First-principles data

- one Nb-for-Si substitution 0.4 Å deep in ZrSi2(021) with Si termination, in the c < a < b setting, Nb leaves the lattice site during relaxation: rev-vdW-DF2 (remark: metastable, as a structure with a displaced host atom lies lower) z(Nb) − z(top atoms of clean surface) 0.02 Å, Δr(Nb) relative to the lattice site 0.96 Å, Nb–Si NN distance 2.46 Å, Nb–Zr NN distance 2.75 Å, partial charge on Nb from Bader analysis 0.26 e, greatest distance moved by a host atom 0.35 Å
- tetragonal rutile SnO2, Al incorporated on the Sn sublattice adjacent to Al incorporated on the Sn sublattice, q = -1, S = 1/2, approximate Cs symmetry: PBEsol on HSE06 geometries N↑ − N↓ summed over all Al atoms -0.01 electrons, N↑ − N↓ summed over all O atoms 1.03 electrons, N↑ − N↓ summed over all Sn atoms -0.02 electrons
- amorphous InGaZnO4 of low density (5.53 g/cm³), O atom (bonded to 1 In, 1 Ga and 1 Zn; 1.64 Å from the defect) at interstitial H (charge +1; as a hydroxyl; nearest metals Ga at 2.3 Å, Zn at 2.3 Å, Zn at 2.7 Å, Ga at 2.8 Å and In at 3.0 Å): LAK on r²SCAN geometries (remark: such values missed their lab check; a learned potential made the glass) electric quadrupole coupling constant C_Q of the O-17 nucleus 3.55 MHz
- bulk MnCl2 crystal (R-3m), etch reaction MnCl2(s) + C2H6(g) → MnCl(C2H5)(g) + HCl(g): HSE06-D3(BJ)//r²SCAN+rVV10 (remark: only r2SCAN+rVV10 has a lab check's verdict) ΔE_rxn per atom removed (overall reaction) 4.58 eV
- AlN, Ti incorporated on the Al sublattice, total magnetization (μB): 1 for q = 0, 2 for q = -1: HSE (remark: such energies were too low in their lab check) vertical electron photoionization energy of the defect in charge state -1 1.47 eV, vertical photoluminescence energy for hole capture at charge -1 4.13 eV
- amorphous-phase Y2Si2O7, one triplet O2 molecule, at one cell's bottleneck, in a ring of 2 Y, 3 Si and 5 O atoms, centred 1.28 Å from the nearest atom of the undisturbed glass, closest contact O to O 2.30 Å: PBE0-D3(BJ) on r²SCAN+rVV10 geometries (remark: not checked against measurements; a learned potential made the glass; bonds of the glass change; the search can miss sites where the gas takes an electron or reacts; the gas is partly an ion, which semilocal DFT favours; a lower path may be missing) permeation barrier (highest point on the lowest-barrier path through the glass, relative to the free gas) 3.41 eV, migration energy Em (deepest site to the peak of the lowest-barrier path across the glass) 2.89 eV
- lone Ag adatom on stepped Pt(111) at the B step (triangular microfacet): transition-state theory on r²SCAN+rVV10 with PBEsol's prefactor (remark: this method missed its lab check on barriers; the slab's magnetism may be an artefact; only a scale, as the barrier is under 3 kT) terrace hopping rate per path at 250 °C 1.4e+11 s⁻¹, terrace hopping rate per path at 400 °C 2.3e+11 s⁻¹
- acid hydrolysis of the Si–O bond in the SiO2 cluster model Si(OSiH3)F2-OSiH3 by aqueous H3O⁺, no added explicit waters, c(etchant) = 1 mol dm⁻³, via an associative pathway: LC-ωPBE-D3(BJ)/SMD//B3LYP-D4 (remark: this method missed its lab check; a structure keeps a stray imaginary mode; with so few waters the separated reactants lie too high, so the etchant seems too reactive) free energy of the pre-reaction complex with respect to the isolated reactants at 25 °C 30.9 kJ/mol
- 4H-SiC, Ti incorporated on the Si sublattice adjacent to Sc incorporated on the Si sublattice, 4H polytype, charge -1, on the Si site with 4 C at 1.88 to 1.89 Å, atom: Ti with 4 C at 1.92 to 2.03 Å, part of the defect: HSE06 ΔSCF on r²SCAN geometries (remark: such values missed their lab check, which had only other elements) Ti 2p XPS chemical shift vs. Ti on the Si site (q = 0) -0.64 eV
- polar o-ZrO2 co-doped on the cation sublattice with Al (6.25%) and Ta (6.25%), (001) film with εxx = εyy = 0% in the film plane, one Zr28Al2Ta2O64 SQS supercell, all polar units switched together via the tetragonal phase: r²SCAN (remark: not checked against measurements) energy difference between the reversed and initial states at fixed dopant positions 2.6 meV per formula unit, spontaneous polarization Ps (half the switched charge along c) 43.9 μC/cm²
- silver at a Σ13 (431)[-111] symmetrical tilt grain boundary in body-centered cubic molybdenum, substitutional solute on the Mo site, 3.95 atoms nm⁻²: r²SCAN min. Ag-Ag interatomic distance, d_min 2.73 Å, smallest distance between an silver atom and any molybdenum atom 2.80 Å, QTAIM (Bader) atomic charge of the Ag solute -0.33 e, increase in normal expansion over the pure, solute-free grain boundary 0.03 Å
- the reaction Si3H8* → SiH3SiHSiH3* + H* on Ni-terminated δ-Ni2Si(100) (axes b < a < c) precovered with 5.7 Cl per nm², 1.05 nm² cell: harmonic transition-state theory on r²SCAN+rVV10//rev-vdW-DF2 (remark: the same calculation in rev-vdW-DF2 missed its lab check on clean surfaces' barriers) log₁₀(k_−1/s⁻¹), reverse step, per site with θ = 1 for each reacting adsorbate, T = 300 °C 6.2, log₁₀ of the reaction probability per gas-surface collision at 300 °C, without blocking by the layer 0.0
- TaN(100) (cubic, clean, distorted), C atom (bonded to 3 F and C) of intact adsorbed CF3COOH, areal coverage of 0.65 per square nanometer: r²SCAN ΔSCF on r²SCAN+rVV10 geometries (remark: its lab check passed, but had no case like this; the thin slab distorts; the surface is metastable, as it has a lower form; the slab is probably too thin, so it may be 0.4 eV off) C 1s core-level binding energy relative to EF (calibrated against one experimental peak) 292.00 eV
- HfO2 (Pca21), Al on Hf's site next to Ti on Hf's site, in its lowest form at each charge: r²SCAN (remark: the pair may not be bound; its two charges lie on unlike sites or axes; not checked against measurements) trap level Et − Ev (-1/-2) 3.57 eV, pressure coefficient of ε(-1/-2) − EV 28 meV/GPa, pressure coefficient of the energy separation from the (-1/-2) level up to the CBM -17 meV/GPa
- adsorbed BF3 on a bare β-Si3N4 (0001) surface, molecular adsorption, coverage 0.67 nm⁻²: HSE06-D3//r²SCAN+rVV10 (remark: not checked against measurements; the surface is metastable, as it has a lower form; at best metastable, as a reacted form is lower in r2SCAN+rVV10) electronic adsorption energy ΔE_ads, exothermic negative -0.38 eV
- hexagonal La2O3, Ti incorporated on the La sublattice, charge -1, atom: Ti with 4 O at 1.94 to 2.02 Å, part of the defect: r²SCAN ΔSCF (remark: such values missed their lab check, which had only other elements; the ground state's spin is unsure) Ti 2p XPS chemical shift vs. Ti on the La site (q = +1) -2.46 eV, initial-state Ti 2p binding-energy shift with respect to the Ti_La defect with charge +1 -1.86 eV, final-state contribution to the Ti 2p core-level shift relative to Ti on the La site in charge state +1 -0.60 eV
- NbF5 adsorbed on Si-terminated NbSi2(10-12) precovered with 9.8 H per nm², surface cell area 1.53 nm²: RPBE//rev-vdW-DF2 (remark: the same calculation in rev-vdW-DF2 missed its lab check on clean surfaces; it may split as it lands) adsorbate binding energy (negative = attractive) 0.03 eV
- aqueous cleavage of the Zn-O bond of Zn(OH)(H2O)2-OIn(OH)2(H2O) (a cluster model of an oxide of In, Ga, Zn or Sn, such as IGZO or ITO) by water, +3 explicit H2O, pure H2O, hydrolysis: ωB97M-V/C-PCM//B3LYP-D4 (remark: this method missed its lab check; the metal has fewer neighbors than in many solids, so may react far more easily than its film; the metal may hold too few waters; ωB97M-V's barriers on metals are below measured ones; forms with a further bridge, which can be much lower, were left out) Gibbs energy of activation at 25 °C taken as the largest increase from the reactants or any preceding minimum 40.0 kJ/mol, log10 of the per-bond transition state theory rate in s⁻¹ at 25 °C in pure H2O 5.8
- the reaction CHC(CF3)O* + O* → CC(CF3)O* + OH* on Rh(100): rev-vdW-DF2 transition-state C–H bond length for the bond being broken 1.38 Å, dTS(H-O), forming bond 1.22 Å, absolute value of the transition-state imaginary frequency, frozen slab 1401 cm-1, Q_ads^TS (Bader, net) -1.30 e, zero-point energy contribution to the forward activation barrier -0.12 eV
- OH/H-terminated Si(100)-(2×1) (one of each per dimer, all OH on the same side of the dimer row), band of the O-H stretch of OH bonded to Si (one mode per cell) at the reacting site before the step O-H* + O-MoO2Cl* → (O)2MoO2* + HCl (earlier: MoO2Cl2 binds at O-H and loses Cl as HCl), cell area 1.2 nm²: r²SCAN+rVV10 mean internuclear distance r of the bonds taking part in the stretch 0.963 Å, interatomic force constant along the bond axis, from the Cartesian Hessian 49.3 eV/Å²
- Mg substituting for Al at the coincidence interface of Al-terminated θ-CuAl2(001) with TiN(001), one solute per 0.72 nm² of interface, lattice-matched at 1:4 surface cells with a 0° twist, mismatch strain of 0.3% and 0.3% taken up by TiN: RPBE (remark: the same calculation in r2SCAN missed its lab check; an idealized interface, with no sites tried inside the TiN) Rice-Wang embrittlement energy per solute atom, signed negative for embrittlers and positive for cohesion enhancers, solute ending up on the CuAl2 fracture surface -0.24 eV
- Si2N2O (amorphous, surface groups per nm²: 1.7 NH2, 3.4 OH, 3.4 NH), etch step (*N)(*O)2Si(OH) + H2O(g) + H2O(g) → (*N)(*O)Si(OH)2 + *OH + H2O(g) (H2O breaking the Si-O back bond, with a second H2O as the proton's relay), Si site with initial Si-O bond lengths of 1.62, 1.63 and 1.63 Å and Si-N of 1.71 Å, cleavage of the 1.63 Å bond, 1.18 nm² surface cell: transition-state theory on HSE06-D3(BJ)//r²SCAN+rVV10 (remark: r2SCAN+rVV10 missed its lab check on barriers; its edge-sharing tetrahedra may be unusually reactive; one patch of a glass that a learned potential made; one site of one small amorphous model; the products lie above the transition state; the surface is metastable, as it has a lower form) common logarithm of the rate coefficient in s⁻¹ for crossing the barrier from the adsorbed state at 25 °C -8.7, common logarithm of the rate coefficient in s⁻¹ for crossing the barrier from the adsorbed state at 250 °C -0.3, common logarithm of the rate coefficient in s⁻¹ for crossing the barrier from the adsorbed state at 600 °C 4.2
- elementary step Al(N(CH3)2)3(a) + CuCl(a) → Al(N(CH3)2)3Cl(a) + Cu(a) on Al/Cu-terminated η2-CuAl (001) (axes b < c < a): harmonic transition-state theory on rev-vdW-DF2 (remark: this method missed its lab check on barriers) 200 °C forward rate constant per site at unit coverages, log10(k/s⁻¹) 0.7, 300 °C forward rate constant per site at unit coverages, log10(k/s⁻¹) 2.7, 400 °C forward rate constant per site at unit coverages, log10(k/s⁻¹) 4.0, log₁₀(k_−1/s⁻¹), reverse step, per site with θ = 1 for each reacting adsorbate, T = 300 °C 5.2
- fluorite CaF2, C incorporated on the F sublattice: DD-RSH-CAM (remark: an unsure finite-size correction; the host's gap may be too wide) trap level Et − Ev (+5/+3) 5.75 eV, trap depth Ec − Et (+5/+3) 7.59 eV